| Formula | Symmetry | Case | Functional | Result | measured |
|---|---|---|---|---|---|
| Li2ZnSiS2Te2 | C2 | - | rSCAN | calculated direct band gap 2.138 eV | - |
| BaSrMg4O6 | C2/m | - | hybrid DFT (HSE06) | calculated direct band gap 3.963 eV | - |
| CaPbTi2O6 | P4mm | - | DFT (r2SCAN) | calculated direct band gap 3.243 eV | - |
| indium gallium aluminum antimonide InGa4AlSb6 | Pmm2, No. 25 | - | HSEsol | calculated direct band gap 0.716 eV; optical transition energy (median) 3.725 eV | - |
| CsBi4Te6 | C2/m | +2% biaxial strain in the (100) plane, other dimensions held | hybrid DFT (HSE06) | calculated direct band gap 0.889 eV; strain energy Es 5.146 meV per atom; average in-plane normal stress (+ tensile, − compressive) 1.007 GPa | unstrained CsBi4Te6 (C2/m): band gap 0.1 eV (approximate value) |
| Hf2 O8 Si1 Ti1 | P2/m, No. 10 | at p = 3 GPa | hybrid DFT (HSE06) | calculated direct band gap 3.880 eV | - |
| As3 P1 Si2 Zn2 | C2, No. 5 | - | DFT-PBEsol | calculated direct band gap 1.029 eV | - |
| zinc sulfide (ZnS) | P3m1, No. 156 | at p = 4 GPa | hybrid DFT (HSE06) | calculated direct band gap 3.511 eV | ZnS (zincblende, F-43m) at ambient pressure: band gap 3.68 eV (300 K) |